We ran rev-vdW-DF2 on an ordered monolayer of the carboxylic acid C12H24O2 (R-COOH → RCOO* + H*, R = undecyl, H* on a surface anion) on bare monoclinic ZrO2(-111) (4.51 molecules per nm², 2 per cell) and found that its number of gauche bonds in the tails is 0 per cell, its mean number of bonds to the surface is 1.5 per molecule and its mean bond length from the molecule's O to the surface's Zr is 2.22 Å.
We ran rev-vdW-DF2 on an ordered monolayer of the thiol C11H25NS (R-SH → RS* + ½ H2, R = 11-aminoundecyl) on bare Pt(111) substrate (surface density 3.75 molecules per nm², 1 in each cell) and found that its number of gauche bonds in the tails is 0 per cell, its mean number of bonds to the surface is 3 per molecule and its mean bond length from the molecule's S to the surface's Pt is 2.51 Å.
When an ordered monolayer of the carboxylic acid C7H5F9O2 (R-COOH → RCOO* + H*, R = 1H,1H,2H,2H-perfluorohexyl, H* on a surface anion) on bare α-Al2O3(0001) (2.56 molecules per nm², 1 per cell) is calculated with rev-vdW-DF2 (remark: includes a rearrangement of the surface), the number of gauche bonds in the tails is 0 per cell, the mean number of bonds to the surface is 2 per molecule and the mean bond length from the molecule's O to the surface's Al is 1.86 Å.